1. InGaZnO4 (amorphous), Ga atom (bonded to 4 O; 3.97 Å from the defect) at interstitial H (charge -1; as H on metal; nearest metals Zn at 1.6 Å, Zn at 1.7 Å, Ga at 2.5 Å, Ga at 2.8 Å and In at 3.5 Å): DFT-r2SCAN (remark: not checked against measurements; a learned potential made the glass; usually not the lowest form at this charge; includes a lasting rearrangement of the glass; without the cell's charged background, about 0.2 eV higher per unit of positive charge; with the core hole its sign may differ) initial-state Ga 1s binding-energy shift (relative to its element's mean in the defect-free film) -0.06 eV, initial-state Ga 1s binding-energy shift (relative to the same atom without the defect) 0.07 eV
2. Ga2O3 (amorphous), Ga atom (with a share of the trapped electrons; neighbours O at 1.96, 1.97, 1.98 and 2.17 Å; nearest metal Ga at 2.52 Å; 1.72 Å from the defect) at an O vacancy (charge 0; the missing O was bonded to 3 Ga; nearest metals Ga at 1.3 Å, Ga at 1.7 Å, Ga at 2.4 Å, Ga at 3.3 Å and Ga at 3.7 Å): DFT-r2SCAN (remark: not checked against measurements; a learned potential made the glass; with the core hole its sign may differ) initial-state Ga 1s binding-energy shift (relative to its element's mean in the defect-free film) 0.07 eV, initial-state Ga 1s binding-energy shift (relative to the same atom without the defect) 0.17 eV
3. amorphous 2:3:1 indium-gallium-zinc oxide, Ga atom (bonded to 4 O; 3.13 Å from the defect) at an O vacancy holding one H (charge +1; as H on metal; the missing O was bonded to 1 In and 2 Ga; nearest metals Ga at 1.7 Å, In at 2.0 Å, Ga at 2.8 Å, Ga at 2.9 Å and Ga at 3.3 Å): DFT-r2SCAN (remark: not checked against measurements; a learned potential made the glass; without the cell's charged background, about 0.2 eV higher per unit of positive charge; with the core hole its sign may differ) initial-state Ga 1s binding-energy shift (relative to its element's mean in the defect-free film) 0.34 eV, initial-state Ga 1s binding-energy shift (relative to the same atom without the defect) 0.05 eV
4. a-GaZnO (Ga:Zn = 1:2), Ga atom (bonded to 4 O; 3.42 Å from the defect) at an O vacancy holding two H (charge 0; as two H on metals; the missing O was bonded to 2 Ga and 1 Zn; nearest metals Ga at 1.8 Å, Zn at 2.0 Å, Zn at 2.5 Å, Zn at 2.6 Å and Zn at 3.5 Å): DFT-r2SCAN (remark: not checked against measurements; a learned potential made the glass; includes a lasting rearrangement of the glass; with the core hole its sign may differ) initial-state Ga 1s binding-energy shift (relative to its element's mean in the defect-free film) -0.06 eV, initial-state Ga 1s binding-energy shift (relative to the same atom without the defect) -0.27 eV